r2SCAN, with a core hole run on Al2La2B9 (#139), element: Al finished: mean E_B(Al 2p3/2) with the core hole included = 72.29 eV, ΔE_B of Al 2p3/2 (max − min over sites) = 0.63 eV